According to HISS, the oxygen vacancy near the interface between Al₂O₃ and In-terminated InP(001) (3.3 Å into the amorphous Al2O3 from interface 2, the lower cation-terminated (001) face of InP against Al2O3, at a site bonded to 3 Al) (remark: one site in one model; shallow levels aren't counted; a nearby site is lower; a lower state of another sort isn't counted; includes a wider rearrangement of the stack; a lower structure may be missing) has a sole stable charge state within the InP band gap of 2 e.